PBEsol on HSE06 geometries predicts that As on Si's site next to Zn on Si's site in diamond cubic Si (space group Fd-3m) (charge +1, spin 1, about C3v symmetry, nucleus: As with 3 Si at 2.39 Å and 1 Zn at 2.44 Å, part of the defect, 2.44 Å from the atom with the most spin) (remark: the ground state is unsure; probably depends on the cell's size; rough, as it's sensitive to the k-mesh; the isotropic part lacks core polarization; in a test radical the isotropic part was over 25% off the all-electron value) has a Fermi contact hyperfine constant of ⁷⁵As of -10.5 MHz and a ⁷⁵As anisotropic hyperfine constant b (A∥ = a + 2b) of -1.49 MHz.
r2SCAN on HSE06 geometries gives a Cl-on-As substitution (Cl(As)) in zinc-blende GaAs (charge +1, spin 1/2, about C3v symmetry, nucleus: As with 4 Ga at 2.44 to 2.45 Å, 10.19 Å from the atom with the most spin, mean of 3 alike) (remark: this charge is never the stable one; the isotropic part lacks core polarization; in a test radical the isotropic part was over 25% off the all-electron value) a Fermi contact hyperfine constant of ⁷⁵As of 14.9 MHz and a ⁷⁵As anisotropic hyperfine constant b (A∥ = a + 2b) of 0.32 MHz.
DD-PBE0 on HSE06 geometries predicts that an As-on-Al substitution (As(Al)) in wurtzite AlN (charge -3, spin 1/2, about C1 symmetry, nucleus: As with 1 N at 2.01 Å and 2 Al at 2.52 to 2.58 Å, part of the defect and with the most spin) (remark: this charge is never the stable one; the isotropic part lacks core polarization) has a Fermi contact hyperfine constant of ⁷⁵As of 87.9 MHz and a ⁷⁵As anisotropic hyperfine constant b (A∥ = a + 2b) of 189 MHz.
HSE06 gives the complex formed by a Ge-on-Si substitution and an As-on-Si substitution (Ge(Si)–As(Si)) in low quartz (SiO2) (charge 0, spin 1/2, about C1 symmetry, nucleus: As with 4 O at 1.73 to 1.86 Å, part of the defect and with the most spin) (remark: this charge is never the stable one; the isotropic part lacks core polarization; in a test radical the isotropic part was over 25% off the all-electron value) a Fermi contact hyperfine constant of ⁷⁵As of 3901 MHz and a ⁷⁵As anisotropic hyperfine constant b (A∥ = a + 2b) of 80.2 MHz.
r2SCAN on HSE06 geometries gives the complex formed by a vacancy on the C sublattice and an As-on-Si substitution (V(C)–As(Si)) in 4H-SiC (4H polytype, charge +2, spin 1/2, on the hexagonal site of C and the hexagonal site of Si, about C3v symmetry, nucleus: As with 3 C at 1.95 Å, part of the defect and with the most spin) (remark: the isotropic part lacks core polarization; in a test radical the isotropic part was over 25% off the all-electron value) a Fermi contact hyperfine constant of ⁷⁵As of 1233 MHz and a ⁷⁵As anisotropic hyperfine constant b (A∥ = a + 2b) of 90.3 MHz.
PBEsol on HSE06 geometries predicts that the As–vacancy pair (V(C)–As(C)) in diamond (C) (charge +1, spin 1, about D3d symmetry, nucleus: As with 6 C at 2.02 Å, part of the defect, 2.02 Å from the atom with the most spin) (remark: the isotropic part lacks core polarization; in a test radical the isotropic part was over 25% off the all-electron value) has a Fermi contact hyperfine constant of ⁷⁵As of -95.3 MHz and a ⁷⁵As anisotropic hyperfine constant b (A∥ = a + 2b) of 2.04 MHz.